Calculated properties

1. 8-layer stack of H-MoTe2 in AbA BcB CaC AbA BcB CaC AbA BcB stacking, stacking listed bottom to top, anions in uppercase: r2SCAN+rVV10 (remark: not checked against measurements) contribution of layer 3 from the bottom to the conduction band minimum 22 %, contribution of layer 4 from the bottom to the conduction band minimum 7 %, contribution of layer 5 from the bottom to the conduction band minimum 2 %, contribution of layer 6 from the bottom to the conduction band minimum 0.00 %, contribution of layer 7 from the bottom to the conduction band minimum 0.00 %, contribution of layer 8 from the bottom to the conduction band minimum 0.00 %